Computed values

transition state for acid hydrolysis of the Ta-O bond of TaO(OH)2-OTaO(OH)2 (a Ta2O5 cluster model) by H3O⁺ in water, 6 further explicit waters, etchant at 1 mol/L, hydrolysis; at this point: Ta-O breaks by ωB97M-V/SMD//B3LYP-D4 → Wiberg bond index of the Ta–O bond to the leaving group 0.05
first intermediate in the aqueous cleavage of the Ta-O bond of TaO(OH)2-OTaO(OH)2 (a cluster model of Ta2O5) by oxalic acid, 3 further explicit waters, etchant at 1 mol/L, a path on which the metal first binds the new group; at this point: with the bond whole and a new group other than water on the metal by ωB97M-V/SMD//B3LYP-D4 → Wiberg bond index of the Ta–O bond to the leaving group 0.83, IAO-derived charge of the tantalum center 2.00 e, q_IAO(leaving O) -0.79 e